Simulation summary

Compound  System  Functional  Remark  Solute energy at the fracture surface, left in place after cleavage, relative to substitutional solution in bulk Cu (negative = segregates) [eV]
V segregated at the Σ3 (112)[1-10] symmetric tilt grain boundary in fcc Cu  one solute atom per 0.63 nm²  r²SCAN  not checked against measurements  0.07